- Y6SbS6 (R-3, rhombohedral): r²SCAN difference in %R between polarizations (λ = 555 nm) 1 points
- aluminium titanate (C2/c, monoclinic): a learned potential, harmonic, on a structure that the potential relaxed and DFT didn't minimum optical mode frequency at Γ from a machine-learning force field (MLFF, imaginary modes negative) 111 cm^-1, highest Γ-point phonon frequency without LO-TO splitting (machine-learning potential) 845 cm^-1, lowest phonon frequency at cell-doubling wavevectors from a machine-learning potential (negative if imaginary) 82 cm^-1, largest imaginary phonon frequency from a machine-learning potential (given as negative, 0 if none) 0 cm^-1, maximum phonon frequency (machine-learning potential) 972 cm^-1, MLIP-predicted mean phonon wavenumber 460 cm^-1
- PbAs2O6(0001) slab (P-31m, trigonal): r²SCAN (remark: may be polar) surface energy 1.79 J/m2
- NF3 (P213): HSE calculated smallest direct band-gap energy Eg,dir 9.34 eV
- In2GaAsS3 (P3m1, trigonal): an independent-particle absorption spectrum (r2SCAN, shifted to HSE06's gap) calculated absorption onset relative to the band gap 0.32 eV, birefringence Δn at 589 nm 0.223, index of refraction at 589 nm 3.03
- TaNi2Te2 (P-3m1, trigonal): r²SCAN E_f -0.21 eV/atom
- Li6BP(PO4)2 (Pm, monoclinic): r2SCAN+rVV10 magnetic moment per atom 0.00 Bohr magnetons per atom
- DyCdGa (P63mc, hexagonal): phonons alone in r2SCAN, at 300 K electronic mean free path ℓ at room temperature 27.0 nm
- Li2GeAs2 (Fdd2, orthorhombic): r2SCAN+rVV10 bulk modulus B0 43 GPa
- Co3PtSi4(11-23) slab (R3, rhombohedral), non-spin-polarized: r²SCAN surface energy 1.48 J/m2
- Sr2Pd (Pnma, orthorhombic): r²SCAN calculated density 4.77 g/cm³, signed distance to the hull of all other phases (positive above) 51 meV atom⁻¹, cohesion energy 2.97 eV/atom, electronic density of states at the Fermi level N(EF) 0.38 per eV per atom
- ScNb5C6 (P-3m1, trigonal), spin-orbit: if heavy: r2SCAN with the coupling to phonons Sommerfeld coefficient γ (r2SCAN, SOC-corrected where applicable) 15.00 mJ/(mol K²)